r²SCAN+rVV10 shifted to the HSE06 gap predicts that NaHoCdCl6 (P-31c) has a static index of refraction (electronic only) of 1.75, an ε_∞ of 3.05, a refractive index at 589 nm of 1.77, a static electronic birefringence of 0.022, a birefringence Δn at 589 nm of 0.025 and an Abbe value of 40.
r2SCAN meta-GGA gives ZnNi9Ti2 (P4/mmm) an ε′(633 nm) of -8.0 and an imaginary part of the dielectric function at 633 nm of 42.
r2SCAN meta-GGA predicts that Cs2SrP4O12 (I-4) has a formation energy from the elements of -2.6 eV/atom.
r2SCAN meta-GGA gives Au2Ga13 (P-1) a formation energy from the elements of 0.0 eV/atom.